Formula, Space group, Theory, Calculated bandgap [eV]
BaBiSbO6, P312, DD-RSH-CAM, 4.6